First-principles data

AuTiZr2 [No. 123], (100) plane strained biaxially by +1.6%, remaining dimensions unchanged by PET-OMat-S (machine-learned potential) → softest optical mode frequency at q = 0 (negative if unstable) 79.61 cm^-1
HgAsP [R3m] by MACE-MPA-0 (machine-learned potential) (remark: doubtful: it relaxed to a cell whose proportions differ from the given one's by over 8%) → softest optical mode frequency at q = 0 (negative if unstable) 20.86 cm^-1
SbRh3 [No. 221], (001) plane strained biaxially by +2.4%, remaining dimensions unchanged by HISS → softest optical mode frequency at q = 0 (negative if unstable) 107.0 cm^-1
K2AlH5 [P4/mmm] by r2SCAN → softest optical mode frequency at q = 0 (negative if unstable) 103.9 cm^-1, average ε∞ 2.766, n∞ (orientational average) 1.663, double refraction (ne − no) 0.095
HHgCl3 [No. 2] by r2SCAN+D3(BJ) → softest optical mode frequency at q = 0 (negative if unstable) 19.45 cm^-1
NbW3 [Immm], at 2 GPa by r2SCAN → softest optical mode frequency at q = 0 (negative if unstable) 154.9 cm^-1
Pt2PdTeS4Se [No. 1] by rVV10 → softest optical mode frequency at q = 0 (negative if unstable) 98.60 cm^-1
Sc2HfInC [P4/mmm] by HSE06 → softest optical mode frequency at q = 0 (negative if unstable) 126.0 cm^-1
Zn2CdS3 [No. 156] by PBEsol → softest optical mode frequency at q = 0 (negative if unstable) 47.15 cm^-1, average lattice thermal conductivity at room temperature 10.46 W m-1 K-1, phonon thermal conductivity perpendicular to the c-axis at room temperature 10.90 W m-1 K-1, c-axis lattice thermal conductivity at room temperature 9.581 W m-1 K-1, lattice thermal conductivity (κxx + κyy + κzz)/3 at room temperature with one isotope per element 11.04 W m-1 K-1
Mg2Ca6O [No. 225] by SOGGA → softest optical mode frequency at q = 0 (negative if unstable) 43.28 cm^-1
ZrTe2 [No. 227] by BLYP → softest optical mode frequency at q = 0 (negative if unstable) 14.76 cm^-1
AgCoBa2C [No. 123], 6 GPa by vdW-DF2 → softest optical mode frequency at q = 0 (negative if unstable) 36.22 cm^-1
Be2Hg2STe3 [Pmm2] by PET-OMAD-S+D3(BJ) (machine-learned potential) → softest optical mode frequency at q = 0 (negative if unstable) -29.48 cm^-1
Re3S5Se [P3m1] by rVV10 → softest optical mode frequency at q = 0 (negative if unstable) 20.45 cm^-1
ZrLi4S4 [No. 121] by r2SCAN → softest optical mode frequency at q = 0 (negative if unstable) 119.1 cm^-1, average ε∞ 3.737, n∞ (orientational average) 1.933, double refraction (ne − no) -0.013
Cu2Ru [No. 164] by PBEsol → softest optical mode frequency at q = 0 (negative if unstable) 109.2 cm^-1, ρph(300 K) in the ab plane 11.30 micro-ohm cm, ρph(300 K) along c 14.27 micro-ohm cm, electron-phonon coupling constant λ 0.467, electronic mean free path at room temperature 5.928 nm